At the PBEsol level, cubic NiPt3Si8 (space group Pm-3m) (remark: doubtful) shows a mixing energy relative to NiSi2 and PtSi2 in the Fm-3m structure of 20.16 meV per atom.